Crystal & Space group & Theory & B$_{0}$ [GPa] \\
\hline
CrCoNiCuH4 & Cm & r²SCAN & 141 \\